First-principles data

ordered Cd₀.₂Mg₀.₈S (R3m)
functional: PBEsol
E_f: -1.3 eV per atom

ordered Sc₀.₆Ga₀.₄N (C2/m)
functional: PBE
mean distance d_avg of the 6 nearest atoms from the Ga site: 2.197 Å

SnSi4C5 (I-4m2), +0.75% biaxial strain in the (001) plane
functional: PBE
atomic volume: 12 Å3/atom

Cd₂EuNb₆Sn₄ (P6/mmm)
functional: PBE+U
E_f: -0.1 eV per atom

PtS₃Se₃Sn₂ (Cm), +1.6% biaxial strain in the (001) plane
functional: optB88-vdW
atomic volume: 24 Å3/atom

CNNb₂ (R3̄m), +3.6% biaxial strain in the (0001) plane
functional: LDA
cell length a: 3.221 Å
c: 29.44 Å
ρ_calc: 7.978 g cm⁻³
average nearest-neighbour interatomic distance: 2.218 Å
shortest Nb–neighbor distance in the first coordination shell: 2.207 Å
longest Nb–neighbour distance in the first coordination sphere: 2.246 Å

FeS (P6₃/mmc)
functional: LDA
average DOS within approximately ±0.2 eV of the Fermi level: 0.965 states/eV per atom
average v_F: 2.769 10⁵ m/s

Co₃Fe (Cmmm)
functional: SCAN
magnetization M: 2.0 μ_B/atom

GeAs2S2Te2 (I-4m2)
functional: PBEsol
atomic volume: 23 Å3/atom

TaSi2C3 (P3m1)
functional: PBE
remark: doubtful: it includes the strain energy of another functional's geometry
E_f: 0.6 eV per atom

GeSi₁₁ (P3m1)
functional: rVV10
electron effective mass m*: 0.28 m_e

CoNi₃Si₈ (Pm3̄m), +1% biaxial strain in the (001) plane
functional: r²SCAN
computed E_g: 0.0 eV

O₁₀SbTa₃ (Pm)
functional: PBE0@PBE
computed direct band gap: 4.696 eV

SZn (P3m1), +2.4% uniaxial strain along [1-100]
functional: PBEsol
strain-induced change in total energy: 3.125 meV per atom
applied uniaxial stress (σ > 0 for tension): 2.271 GPa

AlInN₅Sc₃ (R3m), +2.4% biaxial strain in the (0001) plane
functional: LDA
cell length a: 3.195 Å
c: 37.26 Å
ρ_calc: 5.243 g cm⁻³
average nearest-neighbour interatomic distance: 2.206 Å
shortest N–neighbor distance in the first coordination shell: 2.151 Å
longest N–neighbour distance in the first coordination sphere: 2.289 Å

MoN₂O₂Ti (C2/m), +1% biaxial strain in the (010) plane
functional: GLLB-SC
remark: doubtful
harmonic mean of the directional hole effective masses: 2.366 m_e